Relaxed structures from a DFT study of the gas-phase ligand exchange HfH2I2 + AlH3 → HfH3I + AlH2I

They can include metastable forms and fragments. Learned potentials proposed many of the starting structures.

A free molecule (2 H, 1 Hf and 2 I atoms, singlet), relaxed in ωB97X-D3(BJ):
5
pbc="F F F"
Hf 0.054 0.032 -0.104
H 1.52 -0.74 -0.887
H -0.467 1.416 -1.189
I -1.901 -1.757 -0.05
I 0.794 1.05 2.229

A free molecule (3 H, 1 Hf and 1 I atoms, singlet), relaxed in ωB97X-D3(BJ):
5
pbc="F F F"
Hf -0.088 -0.056 -0.1
H -0.67 1.255 -1.257
H 0.772 -1.358 -1.08
H -1.561 -0.814 0.708
I 1.547 0.972 1.728

The reactants' complex (1 Al, 5 H, 1 Hf and 2 I atoms, singlet), relaxed in ωB97X-D3(BJ):
9
pbc="F F F"
Hf -0.987 0.071 0.176
H 0.702 -0.631 1.072
H -1.381 0.9 -1.404
I -2.389 -2.197 0.162
I -1.756 1.765 2.086
Al 1.593 -0.12 -0.274
H 0.377 -0.785 -1.182
H 0.703 1.275 -0.184
H 3.137 -0.277 -0.452
